Calculated properties

With ωB97M-V//ωB97X-D3(BJ), we obtain for gaseous Ge(dmae)2 (name: bis(2-dimethylaminoethoxo)germanium) a Ge 4p share of the orbital emptied by vertical ionization of 23 %, a Ge 4s share of the orbital emptied by vertical ionization of 23 %, a O 2p share of the orbital emptied by vertical ionization of 20 %, a N 2p share of the orbital emptied by vertical ionization of 18 %, a H 1s share of the orbital emptied by vertical ionization of 6 % and a C 2p share of the orbital emptied by vertical ionization of 6 %.